Zr4C3As (space group P63/mmc) | DFT (r2SCAN) | worst-axis resistivity scaling figure of merit ρ0 × λ 74.0 ×10⁻¹⁶ Ω m²
Hf6FeP2 (space group P-62m) | DFT (r2SCAN) | worst-axis resistivity scaling figure of merit ρ0 × λ 49.9 ×10⁻¹⁶ Ω m²
Hf2Si (space group P-62m) | DFT (r2SCAN) | worst-axis resistivity scaling figure of merit ρ0 × λ 59.8 ×10⁻¹⁶ Ω m²
Nb2V2W (space group Cmcm) | DFT (r2SCAN) | worst-axis resistivity scaling figure of merit ρ0 × λ 21.1 ×10⁻¹⁶ Ω m²
Ti5TaRu6 (space group Immm) | DFT (r2SCAN) | worst-axis resistivity scaling figure of merit ρ0 × λ 20.5 ×10⁻¹⁶ Ω m²
MnAu3 (space group I4/mmm) | DFT (r2SCAN) | worst-axis resistivity scaling figure of merit ρ0 × λ 28.0 ×10⁻¹⁶ Ω m²
Mg2In8Sn (space group C2/m) | DFT (r2SCAN) | worst-axis resistivity scaling figure of merit ρ0 × λ 14.1 ×10⁻¹⁶ Ω m²
VNi4Pd2 (space group P1) | DFT (r2SCAN) | worst-axis resistivity scaling figure of merit ρ0 × λ 22.9 ×10⁻¹⁶ Ω m² | transport spin polarization Pt 28 %
TaW4Ir5 (space group P4/mmm) | DFT (r2SCAN) | worst-axis resistivity scaling figure of merit ρ0 × λ 13.3 ×10⁻¹⁶ Ω m²
Rb2Al(IO3)6 (space group R-3) | DFT (r2SCAN) | worst-axis resistivity scaling figure of merit ρ0 × λ 218 ×10⁻¹⁶ Ω m² | transport spin polarization Pt -56 %
Sc4RuRh2 (space group R-3m) | DFT (r2SCAN) | worst-axis resistivity scaling figure of merit ρ0 × λ 23.2 ×10⁻¹⁶ Ω m²
Ba2Pt4In3Ge (space group P-4m2) | DFT (r2SCAN) | worst-axis resistivity scaling figure of merit ρ0 × λ 45.7 ×10⁻¹⁶ Ω m²
Ta3Mo4Cr (space group P4/mmm) | DFT (r2SCAN) | worst-axis resistivity scaling figure of merit ρ0 × λ 11.7 ×10⁻¹⁶ Ω m²
SrMg5Ag2 (space group Immm) | DFT (r2SCAN) | worst-axis resistivity scaling figure of merit ρ0 × λ 13.9 ×10⁻¹⁶ Ω m²
Ba2Pt4Zn3Ge (space group P-4m2) | DFT (r2SCAN) | worst-axis resistivity scaling figure of merit ρ0 × λ 58.0 ×10⁻¹⁶ Ω m²
YIn2GeTe4 (space group P2/m) | r²SCAN+rVV10 | worst-axis resistivity scaling figure of merit ρ0 × λ 56.0 ×10⁻¹⁶ Ω m²